Computed values

With LDA, we obtain for Si substituting for Pt in PtIn2 [Fm-3m] (25% Si) an electronic density of states near the Fermi level (within about 0.4 eV) of 0.308 states/eV per atom.
With r2SCAN, we obtain for a neutral gallium monovacancy (V_{Ga}) (site 6 of 6) in Ga6Al2N5P3 [Pm] (simulation box of 32 atoms) a largest host-atom relaxation distance of 0.534 Å.
Calculations on nickel monoaluminide (11-20) [P3m1] (t_film = 8.2 Å) with EAM (force field) yield a surface formation energy of 1.59 J m-2.
Calculations on Ru5Ni3 [P3m1] with HSE06 yield an electronic density of states near the Fermi level (within about 0.2 eV) of 0.641 states/eV per atom.
Calculations on a strontium-for-tungsten substitution (Sr_{W}) in ditungsten boride [I4/mcm] (1 in every 16 substituted) with PBEsol yield a ΔE_sub of 5.41 eV.
With SCAN+rVV10, we obtain for B19 TiAu martensite a net magnetization of 0.53 μ_B/atom.
Calculations on the (101) surface of LaRu2P2 [I4/mmm] (11.3 Å film) with vdW-DF-cx yield an electronic density of states near the Fermi level (within about 0.2 eV) of 0.713 states/eV per atom.
Calculations on Mg substituting for Sc in ScZr3Ru4 [R-3m] (1 in 4) with r2SCAN+rVV10 yield an electronic density of states near the Fermi level (within about 0.4 eV) of 0.301 states/eV per atom.
Calculations on a neutral calcium monovacancy (V_{Ca}) (site 1 of 2) in Ca3Pd2As4 [C2/m] (36-atom supercell, elemental reference states) with r2SCAN (remark: doubtful) yield a defect formation enthalpy ΔHf of 3.58 eV.
Calculations on Cu2TeSe3 (010) [Cc] (t_film = 5.7 Å) with WC yield an electron affinity of 4.73 eV.
With LDA, we obtain for YFeF6 [Fm-3m] (remark: doubtful: it includes the strain energy of another functional's geometry) a ΔHf of -3.25 eV/atom.
With PBEsol, we obtain for YRuSi (010) [Pnma] (t_film = 6.4 Å) a surface formation energy of 1.83 J m-2.